DFT results

| Compound | Space group | Case | Theory | Remark | Result |
|---|---|---|---|---|---|
| a-Si₃N₄ with an areal density of 4.3 per nm² for NH₂ and 4.3 per nm² for NH | - | tetrakis(dimethylamido)hafnium adsorbed on a full inhibitor layer of butanoic acid (bound by nPrCOOH + NH2* → C4H7O2* + NH3; 4.3 per nm²), 10 Pa gas pressure, 1.16 nm² cell | transition-state theory on HSE06-D3(BJ)//r2SCAN+rVV10 | not checked against measurements; one patch of a glass that a learned potential made; the slab has a lower form; with estimated vibrations | log10 of the equilibrium fractional coverage by the intact molecule, ignoring reactions (250 °C) -8.6 |
| S vacancy with added 2 F near the interface of amorphous SiO2 on monolayer MoS2 | - | 1L-MoS₂ side of interface 1, defect-interface separation 1.5 Å | r2SCAN+rVV10 | one site in one model; one charge is only metastable; the same calculation in HSE06 missed its lab check | transition level above valence band of monolayer MoS2 (+2/+1) -0.14 eV |
| CO adsorbed on bare bixbyite Y2O3(111) | - | coverage 0.52 per nm², intact | ωB97M-V//r2SCAN+rVV10 | - | adsorption energy (negative if bound) -0.38 eV |
| TiSi2 | Fddd | free-standing 0.64 nm thick (001) film, with a the shortest axis and c the longest, 3 atomic layers, with 5.1 H atoms/nm² adsorbed in an ordered layer on the top face, 300 K, current along [1-10] | r2SCAN meta-GGA | not checked against measurements | ballistic conductance per width 2.91 G₀/nm; ballistic conductance per cross-sectional area 0.353 ×10¹⁵ S/m²; ratio to the bulk's ballistic conductance per area 0.567; ratio to the bulk's conductivity (at the same constant relaxation time) 0.307; ratio to the clean film's ballistic conductance (along the same crystal direction) 0.711 |